4H-silicon carbide (P6<sub>3</sub>mc), (O<sub>C</sub>–O<sub>C</sub>) defect complex, 4H polytype, charge +1, spin 1/2, on the hexagonal site of C and the hexagonal site of C, about C1 symmetry, nucleus: Si with 3 C at 1.86 to 1.93 Å and 1 Si at 2.36 Å, 3.25 Å from the atom with the most spin; PBEsol on HSE06 geometries (remark: this charge is never the stable one; the isotropic part lacks core polarization); isotropic hyperfine constant a(²⁹Si) 14.5 MHz; anisotropic ²⁹Si hyperfine constant b (A∥ = a + 2b) 1.73 MHz
diamond cubic silicon, (Zn<sub>Si</sub>–Zn<sub>Si</sub>) defect complex, charge 0, spin 1, about D3d symmetry, nucleus: Si with 4 Si at 2.36 Å, 3.83 Å from the atom with the most spin, mean of 6 alike; PBEsol on HSE06 geometries (remark: the ground state is unsure; probably depends on the cell's size; the isotropic part lacks core polarization); isotropic hyperfine constant a(²⁹Si) -1.92 MHz; anisotropic ²⁹Si hyperfine constant b (A∥ = a + 2b) -0.99 MHz
β-silicon nitride (P6<sub>3</sub>/m), Mg<sub>Si</sub>, charge -1, spin 1/2, about Cs symmetry, nucleus: Si with 4 N at 1.73 to 1.74 Å, 3.34 Å from the atom with the most spin, mean of 4 alike; PBEsol on HSE06 geometries (remark: the isotropic part lacks core polarization); isotropic hyperfine constant a(²⁹Si) 3.63 MHz; anisotropic ²⁹Si hyperfine constant b (A∥ = a + 2b) -0.44 MHz
alpha-quartz SiO2 (P3221), Zn on Si's site, charge -1, spin 1/2, about C2 symmetry, nucleus: Si with 4 O at 1.59 to 1.63 Å, 1.59 Å from the atom with the most spin, mean of 2 alike; PBEsol on HSE06 geometries (remark: the isotropic part lacks core polarization); isotropic hyperfine constant a(²⁹Si) 6.36 MHz; anisotropic ²⁹Si hyperfine constant b (A∥ = a + 2b) -0.66 MHz